With PBEsol, we obtain for a neutral Rh-site vacancy (VRh) in rhombohedral Ti$_{4}$Rh$_{3}$ (space group R$\bar{3}$) (28-atom cell, Rh-rich) a ΔE$_{f}$ of 2.29 eV.
Calculations on a neutral Ge-site vacancy (VGe) (site 1 of 3) in tetragonal La$_{2}$Ir$_{3}$RhGe$_{4}$ (space group P$\bar{4}$m2) (30-atom cell, from the pure elements) with PBEsol yield a ΔE$_{f}$ of 2.35 eV.
With PET-OMAD-S (machine-learned potential), we obtain for a neutral Zn-site vacancy (VZn) (site 1 of 4) in monoclinic CdZn$_{4}$S$_{2}$Te$_{3}$ (space group Cm) (30-atom cell, from the pure elements) a ΔE$_{f}$ of 2.35 eV.
Calculations on a neutral Pt-site vacancy (VPt) (next to 8 Pd and 4 Pt) in monoclinic Pt$_{3}$Pd$_{4}$Au (space group C2/m) (32-atom cell, from the pure elements) with PBEsol yield a ΔE$_{f}$ of 1.51 eV.
Calculations on a neutral Ga vacancy (site 3 of 4) in InGa2P2As (space group P3m1) (36-atom cell, from the pure elements) with HSE06 (remark: doubtful: it includes the strain energy of another functional's geometry) yield a ΔE$_{f}$ of 4.49 eV.
Calculations on a neutral Bi-site vacancy (VBi) (next to 8 Bi, 2 Ca and 2 La) in tetragonal CaLaBi$_{6}$ (space group P4/mmm) (32-atom cell, from the pure elements) with r2SCAN+D3(BJ) (remark: doubtful) yield a ΔE$_{f}$ of 0.37 eV.
Calculations on a neutral Sb-site vacancy (VSb) (next to 2 Ga and 2 In) in monoclinic In$_{4}$Ga$_{2}$As$_{3}$Sb$_{3}$ (space group Pm) (24-atom cell, from the pure elements) with HSE06 (remark: doubtful: it includes the strain energy of another functional's geometry) yield a ΔE$_{f}$ of 2.63 eV.
With PET-OMat-S (machine-learned potential), we obtain for a neutral Sc-site vacancy (VSc) in tetragonal YScSn (space group P4/nmm) (24-atom cell, from the pure elements) a ΔE$_{f}$ of 1.58 eV.